Calculated properties

G0W0@PBEsol gives Co1 Fe2 Ru1 (Fm-3m, #225) a PBEsol+G0W0 quasiparticle lifetime of electrons 2 eV above the Fermi level of 3.0 fs, a PBEsol+G₀W₀ inelastic mean free path (IMFP) of 2 eV electrons of 1.4 nm, a PBEsol+G₀W₀ inelastic mean free path (IMFP) of 5 eV electrons of 1.2 nm, an inelastic lifetime τ of 2 eV holes from PBEsol-based G0W0 of 4.5 fs, a hole IMFP at 2 eV from PBEsol-based G0W0 of 0.7 nm and a ratio of majority-spin to minority-spin electron inelastic mean free paths at 2 eV (G0W0 on PBEsol) of 17.3.

G0W0@PBEsol gives Hf1 N4 Sc3 (Pm-3m, #221) (start: PBEsol) a PBEsol+G0W0 quasiparticle lifetime of electrons 2 eV above the Fermi level of 7.5 fs, a PBEsol+G₀W₀ inelastic mean free path (IMFP) of 2 eV electrons of 6.0 nm and a PBEsol+G₀W₀ inelastic mean free path (IMFP) of 5 eV electrons of 1.3 nm.

G0W0@PBEsol gives Cu2 Te1 (P6<sub>3</sub>/mmc, #194) (start: PBEsol) a PBEsol+G0W0 quasiparticle lifetime of electrons 2 eV above the Fermi level of 8.5 fs, a PBEsol+G₀W₀ inelastic mean free path (IMFP) of 2 eV electrons of 7.7 nm, an inelastic lifetime τ of 2 eV holes from PBEsol-based G0W0 of 9.0 fs, a hole IMFP at 2 eV from PBEsol-based G0W0 of 2.0 nm and a PBEsol+G₀W₀ inelastic mean free path (IMFP) of 5 eV electrons of 2.3 nm.

G0W0@PBEsol gives Ag2 Cu2 Sn1 (R-3m, #166) (start: PBEsol) a PBEsol+G0W0 quasiparticle lifetime of electrons 2 eV above the Fermi level of 20.6 fs, a PBEsol+G₀W₀ inelastic mean free path (IMFP) of 2 eV electrons of 18.5 nm, an inelastic lifetime τ of 2 eV holes from PBEsol-based G0W0 of 26.9 fs, a hole IMFP at 2 eV from PBEsol-based G0W0 of 8.0 nm and a PBEsol+G₀W₀ inelastic mean free path (IMFP) of 5 eV electrons of 4.0 nm.

G0W0@PBEsol gives Ag4 Pt2 Zn1 (I4/mmm, #139) (start: PBEsol) a PBEsol+G0W0 quasiparticle lifetime of electrons 2 eV above the Fermi level of 11.2 fs, a PBEsol+G₀W₀ inelastic mean free path (IMFP) of 2 eV electrons of 13.0 nm, an inelastic lifetime τ of 2 eV holes from PBEsol-based G0W0 of 6.0 fs, a hole IMFP at 2 eV from PBEsol-based G0W0 of 1.7 nm and a PBEsol+G₀W₀ inelastic mean free path (IMFP) of 5 eV electrons of 3.1 nm.

G0W0@PBEsol predicts that Co1 Fe2 (P4/mmm, #123) (start: PBEsol) has a PBEsol+G0W0 quasiparticle lifetime of electrons 2 eV above the Fermi level of 4.2 fs, a PBEsol+G₀W₀ inelastic mean free path (IMFP) of 2 eV electrons of 1.3 nm, an inelastic lifetime τ of 2 eV holes from PBEsol-based G0W0 of 5.3 fs, a hole IMFP at 2 eV from PBEsol-based G0W0 of 0.8 nm, a PBEsol+G₀W₀ inelastic mean free path (IMFP) of 5 eV electrons of 1.2 nm and a ratio of majority-spin to minority-spin electron inelastic mean free paths at 2 eV (G0W0 on PBEsol) of 27.1.

G0W0@PBEsol gives Al4 Ir1 (C2/m, #12) (start: PBEsol) a PBEsol+G0W0 quasiparticle lifetime of electrons 2 eV above the Fermi level of 15.4 fs, a PBEsol+G₀W₀ inelastic mean free path (IMFP) of 2 eV electrons of 9.1 nm, an inelastic lifetime τ of 2 eV holes from PBEsol-based G0W0 of 8.6 fs, a hole IMFP at 2 eV from PBEsol-based G0W0 of 4.4 nm and a PBEsol+G₀W₀ inelastic mean free path (IMFP) of 5 eV electrons of 2.5 nm.

G0W0@PBEsol predicts that Fe3 Pt1 (Pm-3n, #223) has a PBEsol+G0W0 quasiparticle lifetime of electrons 2 eV above the Fermi level of 2.7 fs, a PBEsol+G₀W₀ inelastic mean free path (IMFP) of 2 eV electrons of 0.8 nm, a PBEsol+G₀W₀ inelastic mean free path (IMFP) of 5 eV electrons of 0.5 nm, an inelastic lifetime τ of 2 eV holes from PBEsol-based G0W0 of 3.5 fs, a hole IMFP at 2 eV from PBEsol-based G0W0 of 0.5 nm and a ratio of majority-spin to minority-spin electron inelastic mean free paths at 2 eV (G0W0 on PBEsol) of 18.7.

G0W0@PBEsol predicts that LiCu2Ge (Fm-3m) (start: PBEsol) has a PBEsol+G0W0 quasiparticle lifetime of electrons 2 eV above the Fermi level of 24.4 fs, a PBEsol+G₀W₀ inelastic mean free path (IMFP) of 2 eV electrons of 17.3 nm, an inelastic lifetime τ of 2 eV holes from PBEsol-based G0W0 of 11.9 fs, a hole IMFP at 2 eV from PBEsol-based G0W0 of 5.2 nm and a PBEsol+G₀W₀ inelastic mean free path (IMFP) of 5 eV electrons of 3.4 nm.

G0W0@PBEsol gives Fe2 Ir1 (Cmcm, #63) a PBEsol+G0W0 quasiparticle lifetime of electrons 2 eV above the Fermi level of 2.5 fs, a PBEsol+G₀W₀ inelastic mean free path (IMFP) of 2 eV electrons of 1.1 nm, a PBEsol+G₀W₀ inelastic mean free path (IMFP) of 5 eV electrons of 1.2 nm, an inelastic lifetime τ of 2 eV holes from PBEsol-based G0W0 of 3.7 fs, a hole IMFP at 2 eV from PBEsol-based G0W0 of 0.7 nm and a ratio of majority-spin to minority-spin electron inelastic mean free paths at 2 eV (G0W0 on PBEsol) of 10.9.

G0W0@PBEsol predicts that Au2 Cu3 (I4/mmm, #139) (start: PBEsol) has a PBEsol+G0W0 quasiparticle lifetime of electrons 2 eV above the Fermi level of 15.7 fs, a PBEsol+G₀W₀ inelastic mean free path (IMFP) of 2 eV electrons of 21.1 nm, an inelastic lifetime τ of 2 eV holes from PBEsol-based G0W0 of 21.0 fs, a hole IMFP at 2 eV from PBEsol-based G0W0 of 2.5 nm and a PBEsol+G₀W₀ inelastic mean free path (IMFP) of 5 eV electrons of 3.4 nm.

G0W0@PBEsol gives Co3 Fe3 Ga2 (Pmmm, #47) a PBEsol+G0W0 quasiparticle lifetime of electrons 2 eV above the Fermi level of 3.1 fs, a PBEsol+G₀W₀ inelastic mean free path (IMFP) of 2 eV electrons of 1.7 nm, a PBEsol+G₀W₀ inelastic mean free path (IMFP) of 5 eV electrons of 1.2 nm, an inelastic lifetime τ of 2 eV holes from PBEsol-based G0W0 of 2.6 fs, a hole IMFP at 2 eV from PBEsol-based G0W0 of 0.4 nm and a ratio of majority-spin to minority-spin electron inelastic mean free paths at 2 eV (G0W0 on PBEsol) of 8.6.

G0W0@PBEsol gives Heusler AgAuZn<sub>2</sub> (start: PBEsol) a PBEsol+G0W0 quasiparticle lifetime of electrons 2 eV above the Fermi level of 23.0 fs, a PBEsol+G₀W₀ inelastic mean free path (IMFP) of 2 eV electrons of 23.0 nm, an inelastic lifetime τ of 2 eV holes from PBEsol-based G0W0 of 13.9 fs, a hole IMFP at 2 eV from PBEsol-based G0W0 of 13.9 nm and a PBEsol+G₀W₀ inelastic mean free path (IMFP) of 5 eV electrons of 5.2 nm.

G0W0@PBEsol predicts that N4 Sc3 Zr1 (Pm-3m, #221) (start: PBEsol) has a PBEsol+G0W0 quasiparticle lifetime of electrons 2 eV above the Fermi level of 7.6 fs, a PBEsol+G₀W₀ inelastic mean free path (IMFP) of 2 eV electrons of 5.9 nm, an inelastic lifetime τ of 2 eV holes from PBEsol-based G0W0 of 29.5 fs, a hole IMFP at 2 eV from PBEsol-based G0W0 of 13.3 nm and a PBEsol+G₀W₀ inelastic mean free path (IMFP) of 5 eV electrons of 1.6 nm.

G0W0@PBEsol predicts that Hf3 N4 Sc1 (Pm-3m, #221) (start: PBEsol) has a PBEsol+G0W0 quasiparticle lifetime of electrons 2 eV above the Fermi level of 7.2 fs, a PBEsol+G₀W₀ inelastic mean free path (IMFP) of 2 eV electrons of 6.2 nm, an inelastic lifetime τ of 2 eV holes from PBEsol-based G0W0 of 7.6 fs, a hole IMFP at 2 eV from PBEsol-based G0W0 of 6.9 nm and a PBEsol+G₀W₀ inelastic mean free path (IMFP) of 5 eV electrons of 1.1 nm.

G0W0@PBEsol predicts that Fe4Co8Ga3Si (R-3m) has a PBEsol+G0W0 quasiparticle lifetime of electrons 2 eV above the Fermi level of 4.0 fs, a PBEsol+G₀W₀ inelastic mean free path (IMFP) of 2 eV electrons of 3.4 nm, a PBEsol+G₀W₀ inelastic mean free path (IMFP) of 5 eV electrons of 1.0 nm, an inelastic lifetime τ of 2 eV holes from PBEsol-based G0W0 of 5.9 fs, a hole IMFP at 2 eV from PBEsol-based G0W0 of 0.5 nm and a ratio of majority-spin to minority-spin electron inelastic mean free paths at 2 eV (G0W0 on PBEsol) of 5.0.